First-principles data

We ran r2SCAN on ferroelectric CDA and found that its vibrational Helmholtz free energy at 50 K is 120 meV/atom, its vibrational Helmholtz free energy at 100 K is 117 meV/atom, its vibrational Helmholtz free energy at 200 K is 104 meV/atom, its vibrational Helmholtz free energy at 298 K is 85 meV/atom, its vibrational Helmholtz free energy at 600 K is -3 meV/atom and its vibrational Helmholtz free energy at 1000 K is -167 meV/atom.
We ran r2SCAN on Ba<sub>3</sub>O<sub>11</sub>Te<sub>4</sub> [No. 2] and found that its wavenumber of the most intense infrared band is 548 cm^-1, its integrated IR intensity (strongest peak) is 1576 km/mol, its total infrared intensity is 10932 km/mol and its highest polar longitudinal optical phonon frequency is 790 cm^-1.
We ran r2SCAN on 27H-silicon carbide [No. 156] (remark: signs depend on the cell's orientation) and found that its bare electronic contribution to r<sub>51</sub> is 0.52 pm/V, its bare electronic contribution to r<sub>13</sub> is 0.54 pm/V, its bare electronic contribution to r<sub>33</sub> is -0.89 pm/V and its bare electronic contribution to r<sub>22</sub> is 0.08 pm/V.
We ran r2SCAN on AuCuS<sub>3</sub>Se [No. 11] and found that its average ħω_LO is 19 meV.